{"compound": "Y2PtAl6Si4", "space_group": "R-3m", "method": "DFT-r2SCAN", "⟨V_Bader⟩(Y) [Å³]": 16.3, "⟨V_Bader⟩(Pt) [Å³]": 39.1, "⟨V_Bader⟩(Al) [Å³]": 7.6, "⟨V_Bader⟩(Si) [Å³]": 33.9}
{"compound": "As2Se3", "space_group": "R-3m", "method": "r2SCAN+rVV10", "⟨V_Bader⟩(As) [Å³]": 17.4, "⟨V_Bader⟩(Se) [Å³]": 26.9}
{"compound": "antiperovskite Sc3AlN", "method": "DFT-r2SCAN", "⟨V_Bader⟩(Sc) [Å³]": 11.9, "⟨V_Bader⟩(Al) [Å³]": 35.3, "⟨V_Bader⟩(N) [Å³]": 14.4}
{"compound": "Ce4ON3", "space_group": "Cmmm", "method": "DFT-r2SCAN", "⟨V_Bader⟩(Ce) [Å³]": 18.5, "⟨V_Bader⟩(O) [Å³]": 12.9, "⟨V_Bader⟩(N) [Å³]": 14.5}
{"compound": "ScMgPd14", "space_group": "P4/mmm", "method": "DFT-r2SCAN", "⟨V_Bader⟩(Sc) [Å³]": 9.6, "⟨V_Bader⟩(Mg) [Å³]": 5.3, "⟨V_Bader⟩(Pd) [Å³]": 16.3}
{"compound": "C18H24FeN14O6", "space_group": "R-3", "method": "r2SCAN+rVV10", "⟨V_Bader⟩(Fe) [Å³]": 8.3, "⟨V_Bader⟩(C) [Å³]": 10.2, "⟨V_Bader⟩(O) [Å³]": 15.7, "⟨V_Bader⟩(N) [Å³]": 11.7, "⟨V_Bader⟩(H) [Å³]": 5.0}
{"compound": "La3NiIn", "space_group": "C2/m", "method": "DFT-r2SCAN", "⟨V_Bader⟩(La) [Å³]": 28.1, "⟨V_Bader⟩(Ni) [Å³]": 25.1, "⟨V_Bader⟩(In) [Å³]": 37.5}
{"compound": "NaHoS2", "space_group": "R-3m", "method": "DFT-r2SCAN", "⟨V_Bader⟩(Na) [Å³]": 9.3, "⟨V_Bader⟩(Ho) [Å³]": 15.1, "⟨V_Bader⟩(S) [Å³]": 32.5}
{"compound": "Ti3TaTe8", "space_group": "R-3m", "method": "r2SCAN+rVV10", "⟨V_Bader⟩(Ti) [Å³]": 10.9, "⟨V_Bader⟩(Ta) [Å³]": 15.8, "⟨V_Bader⟩(Te) [Å³]": 36.1}
{"compound": "Sr2Zn3SnGe4", "space_group": "P-4m2", "method": "DFT-r2SCAN", "⟨V_Bader⟩(Sr) [Å³]": 19.8, "⟨V_Bader⟩(Zn) [Å³]": 17.5, "⟨V_Bader⟩(Sn) [Å³]": 25.7, "⟨V_Bader⟩(Ge) [Å³]": 25.6}
{"compound": "BaCuSi3", "space_group": "I4mm", "method": "DFT-r2SCAN", "⟨V_Bader⟩(Ba) [Å³]": 23.4, "⟨V_Bader⟩(Cu) [Å³]": 15.9, "⟨V_Bader⟩(Si) [Å³]": 19.2}
{"compound": "Ba3W2O9", "space_group": "R-3c", "method": "DFT-r2SCAN", "⟨V_Bader⟩(Ba) [Å³]": 22.9, "⟨V_Bader⟩(W) [Å³]": 8.8, "⟨V_Bader⟩(O) [Å³]": 13.6}
{"compound": "La2Te4SO14", "space_group": "P-1", "method": "DFT-r2SCAN", "⟨V_Bader⟩(La) [Å³]": 17.8, "⟨V_Bader⟩(Te) [Å³]": 19.3, "⟨V_Bader⟩(S) [Å³]": 3.5, "⟨V_Bader⟩(O) [Å³]": 15.2}
{"compound": "C48H26S2", "space_group": "C2", "method": "r2SCAN+rVV10", "⟨V_Bader⟩(C) [Å³]": 11.5, "⟨V_Bader⟩(H) [Å³]": 6.9, "⟨V_Bader⟩(S) [Å³]": 24.8}
{"compound": "KPuSnTe3", "space_group": "P2_1/m", "method": "r2SCAN+rVV10", "⟨V_Bader⟩(K) [Å³]": 23.0, "⟨V_Bader⟩(Pu) [Å³]": 23.2, "⟨V_Bader⟩(Sn) [Å³]": 27.7, "⟨V_Bader⟩(Te) [Å³]": 48.4}
{"compound": "Gd3Pd2", "space_group": "P2_1/c", "method": "DFT-r2SCAN", "⟨V_Bader⟩(Gd) [Å³]": 21.7, "⟨V_Bader⟩(Pd) [Å³]": 28.7}